Pt5S2Se6Te2 [Cm, no. 8], neutral platinum vacancy (V_Pt) (next to 4 Se and 2 Te), 30-atom simulation cell, with respect to the elemental phases; MACE-MPA-0 (machine-learned potential) (remark: doubtful: it includes the strain energy of another functional's geometry); formation energy: 2.22 eV
Ba3CaNi [R-3m], Fe substituting for Ni, 1 in 7; PET-OMat-S (machine-learned potential); substitutional energy: 1.80 eV